{"formula": "reaction Rh(CH3CH(CH2)CH3)F* → Rh(CH3CH(CH2)CH3)* + F* on Al/Rh-terminated RhAl(110)", "xc": "harmonic transition-state theory on RPBE//rev-vdW-DF2", "lg(k_fwd/s⁻¹) at 200 °C": 12.2, "lg(k_fwd/s⁻¹) at 300 °C": 12.4, "lg(k_fwd/s⁻¹) at 400 °C": 12.4, "300 °C reverse rate constant per site at unit coverages, log10(k/s⁻¹)": 6.2}
{"formula": "HI(a) + O(a) → OH(a) + I(a) on Mo(111)", "xc": "harmonic transition-state theory on optB88-vdW//rev-vdW-DF2", "remark": "the same calculation in rev-vdW-DF2 missed its lab check on barriers", "lg(kf/s⁻¹) at 200 °C, site-normalised, unit coverages": 10.4, "lg(kf/s⁻¹) at 300 °C, site-normalised, unit coverages": 10.8, "lg(kf/s⁻¹) at 400 °C, site-normalised, unit coverages": 11.1, "300 °C reverse rate constant per site at unit coverages, log10(k/s⁻¹)": -4.6}
{"formula": "surface reaction RhF₆_ads → RhF₅_ads + F_ads on single-crystal Rh(111)", "xc": "harmonic transition-state theory on optB88-vdW//rev-vdW-DF2", "remark": "the same calculation in rev-vdW-DF2 missed its lab check on barriers", "lg(k_fwd/s⁻¹) at 200 °C": 9.8, "lg(k_fwd/s⁻¹) at 300 °C": 10.4, "lg(k_fwd/s⁻¹) at 400 °C": 10.7, "300 °C reverse rate constant per site at unit coverages, log10(k/s⁻¹)": 0.1, "log10 of the reactive sticking probability at 300 °C": 0.0}
{"formula": "NO* dissociation to N* and O* on the Si-terminated (112) surface of tetragonal WSi₂", "xc": "harmonic transition-state theory on rev-vdW-DF2", "remark": "this method missed its lab check on barriers; the surface itself rearranges", "lg(k_fwd/s⁻¹) at 200 °C": 11.3, "lg(k_fwd/s⁻¹) at 300 °C": 11.7, "lg(k_fwd/s⁻¹) at 400 °C": 11.9, "300 °C reverse rate constant per site at unit coverages, log10(k/s⁻¹)": -11.4}
{"formula": "cleavage of chlorine from surface-bound SiCl₃, with SiCl₂ and Cl both staying adsorbed, on NiSi₂(111) terminated by silicon", "xc": "harmonic transition-state theory on optB88-vdW//rev-vdW-DF2", "remark": "the same calculation in rev-vdW-DF2 missed its lab check on barriers", "lg(k_fwd/s⁻¹) at 200 °C": 2.7, "lg(k_fwd/s⁻¹) at 300 °C": 4.4, "lg(k_fwd/s⁻¹) at 400 °C": 5.6, "300 °C reverse rate constant per site at unit coverages, log10(k/s⁻¹)": 4.7}
{"formula": "formation of AlH* and Me-amd* from AlH(Me-amd)* on the NiAl(110) surface terminated by aluminum and nickel", "case": "Me-amd: N,N'-dimethylacetamidinate", "xc": "harmonic transition-state theory on RPBE//rev-vdW-DF2", "remark": "the saddle has no imaginary mode on a rigid slab", "lg(k_fwd/s⁻¹) at 200 °C": -14.6, "lg(k_fwd/s⁻¹) at 300 °C": -10.4, "lg(k_fwd/s⁻¹) at 400 °C": -7.4, "300 °C reverse rate constant per site at unit coverages, log10(k/s⁻¹)": 0.5}
{"formula": "breakup of surface-bound SiH₂I₂ into surface-bound SiHI₂ and H fragments on (021)-oriented, Si-terminated C49 TiSi₂ (crystal axes chosen so that a < c < b)", "xc": "harmonic transition-state theory on RPBE//rev-vdW-DF2", "remark": "it probably has a faster way to split; the saddle is mainly another motion than the bond's breaking; further bonds break past the saddle; the reactant is unbound in this method, so this means little", "lg(k_fwd/s⁻¹) at 200 °C": 8.4, "lg(k_fwd/s⁻¹) at 300 °C": 9.0, "lg(k_fwd/s⁻¹) at 400 °C": 9.5}
{"formula": "ligand dissociation step Al(N(CH₃)₂)Cl_ads → AlCl_ads + N(CH₃)₂_ads on the Al-terminated RuAl(100) slab", "xc": "harmonic transition-state theory on optB88-vdW//rev-vdW-DF2", "remark": "the same calculation in rev-vdW-DF2 missed its lab check on barriers", "lg(k_fwd/s⁻¹) at 200 °C": 2.3, "lg(k_fwd/s⁻¹) at 300 °C": 4.2, "lg(k_fwd/s⁻¹) at 400 °C": 5.5, "300 °C reverse rate constant per site at unit coverages, log10(k/s⁻¹)": 9.8}
{"formula": "reaction Ir(MeCp)(chd)* + O* → Ir(cyclo[C(CH2)CHCHCHCH])(chd)* + OH* on Ir(111) precovered with 7.4 O per nm²", "case": "1.61 nm² cell, chd: 1,3-cyclohexadiene", "xc": "harmonic transition-state theory on r2SCAN+rVV10//rev-vdW-DF2", "remark": "the same calculation in rev-vdW-DF2 missed its lab check on clean surfaces' barriers; an adsorbed state may be short-lived; may be too fast, as any rise to the separated fragments isn't counted", "lg(kf/s⁻¹) at 200 °C, site-normalised, unit coverages": 0.9, "lg(kf/s⁻¹) at 300 °C, site-normalised, unit coverages": 3.1, "lg(kf/s⁻¹) at 400 °C, site-normalised, unit coverages": 4.7}
{"formula": "*MoO(NH) → *MoO + *NH on β-Mo₂N(001) (Mo/N-terminated)", "xc": "harmonic transition-state theory on optB88-vdW//rev-vdW-DF2", "remark": "the same calculation in rev-vdW-DF2 missed its lab check on barriers", "lg(k_fwd/s⁻¹) at 200 °C": -4.8, "lg(k_fwd/s⁻¹) at 300 °C": -1.7, "lg(k_fwd/s⁻¹) at 400 °C": 0.5, "300 °C reverse rate constant per site at unit coverages, log10(k/s⁻¹)": 6.0}
{"formula": "the reaction CHCHCCCH* → CHCHC* + CHC* on Ni/Si-terminated NiSi(111)", "xc": "harmonic transition-state theory on optB88-vdW//rev-vdW-DF2", "remark": "the same calculation in rev-vdW-DF2 missed its lab check on barriers; no saddle was found on the path", "lg(k_fwd/s⁻¹) at 200 °C": -4.1, "lg(k_fwd/s⁻¹) at 300 °C": -0.9, "lg(k_fwd/s⁻¹) at 400 °C": 1.4, "300 °C reverse rate constant per site at unit coverages, log10(k/s⁻¹)": 3.0}
{"formula": "O₂_ad → 2 O_ad on Pt(111)", "xc": "harmonic transition-state theory on RPBE//rev-vdW-DF2", "lg(k_fwd/s⁻¹) at 200 °C": 9.6, "lg(k_fwd/s⁻¹) at 300 °C": 10.3, "lg(k_fwd/s⁻¹) at 400 °C": 10.7, "300 °C reverse rate constant per site at unit coverages, log10(k/s⁻¹)": -3.7, "log10 of the reactive sticking probability at 300 °C": -6.7}
{"formula": "surface reaction SiH₂N(C(CH₃)(NCH₃))(CH₃)(ads) → Me-amd(ads) + SiH₂(ads) on Ru(10-11)", "case": "Me-amd: N,N'-dimethylacetamidinate", "xc": "harmonic transition-state theory on optB88-vdW//rev-vdW-DF2", "remark": "the same calculation in rev-vdW-DF2 missed its lab check on barriers", "lg(k_fwd/s⁻¹) at 200 °C": 7.3, "lg(k_fwd/s⁻¹) at 300 °C": 8.4, "lg(k_fwd/s⁻¹) at 400 °C": 9.1, "300 °C reverse rate constant per site at unit coverages, log10(k/s⁻¹)": 3.4}
{"formula": "cleavage of bromine from surface-bound SiBr₂N(CH₃)₂, with SiBrN(CH₃)₂ and Br both staying adsorbed, on NbSi₂(10-12) terminated by silicon", "xc": "harmonic transition-state theory on rev-vdW-DF2", "remark": "this method missed its lab check on barriers", "lg(k_fwd/s⁻¹) at 200 °C": 9.7, "lg(k_fwd/s⁻¹) at 300 °C": 10.2, "lg(k_fwd/s⁻¹) at 400 °C": 10.6, "300 °C reverse rate constant per site at unit coverages, log10(k/s⁻¹)": 5.2}
{"formula": "the reaction Cu(cyclo[CH2CH2CHCHCH2CHCHCH])(hfac)* → Cu(hfac)* + cyclo[CH2CH2CHCHCH2CHCHCH]* on Cu(111)", "case": "hfac: hexafluoroacetylacetonate", "xc": "harmonic transition-state theory on r2SCAN+rVV10//rev-vdW-DF2", "remark": "the same calculation in rev-vdW-DF2 missed its lab check on barriers; no saddle, as the path falls straight to the products", "lg(k_fwd/s⁻¹) at 200 °C": 11.2, "lg(k_fwd/s⁻¹) at 300 °C": 11.6, "lg(k_fwd/s⁻¹) at 400 °C": 11.9, "300 °C reverse rate constant per site at unit coverages, log10(k/s⁻¹)": 13.1}
{"formula": "reaction Ta((CH3)3CN)(N(CH3)2)2* → Ta(N(CH3)2)2* + (CH3)3CN* on Al-terminated Al3Ta(110)", "xc": "harmonic transition-state theory on optB88-vdW//rev-vdW-DF2", "remark": "the same calculation in rev-vdW-DF2 missed its lab check on barriers; the saddle has no imaginary mode on a rigid slab", "lg(k_fwd/s⁻¹) at 200 °C": -0.8, "lg(k_fwd/s⁻¹) at 300 °C": 1.5, "lg(k_fwd/s⁻¹) at 400 °C": 3.0, "300 °C reverse rate constant per site at unit coverages, log10(k/s⁻¹)": 3.8}